Compound; Space group; System; Theory; Median mean free path of heat carriers [nm]; Median group velocity of heat-carrying phonons [km/s]; Median lifetime of heat-carrying phonons [ps]
MgCaBaAsP; Cmc2_1, orthorhombic; at 300 kelvin; r2SCAN+rVV10; 32; 2.2; 11
β′-MoO3; P21/c; at 600 K; r²SCAN; 2.9; 3.1; 0.95
beta-Ta; P4_2/mnm, tetragonal; at 600 kelvin; r²SCAN; 19; 2.0; 9.2
InB4O7; Pmn21; at 600 K; r²SCAN; 2.6; 3.0; 0.87
BaFe2P2O8; P1, triclinic; at 600 kelvin; r2SCAN+U; 4.7; 2.6; 1.9
CuMgS2O8; P2_1/c, monoclinic; at 600 kelvin; r²SCAN; 8.8; 2.8; 3.0
ordered W0.75Mo0.25Se2; P-6m2, hexagonal; at 300 kelvin; r2SCAN+rVV10; 150; 2.6; 48
SrGa4O7; C2/c; at 600 K; r²SCAN; 15; 2.6; 4.7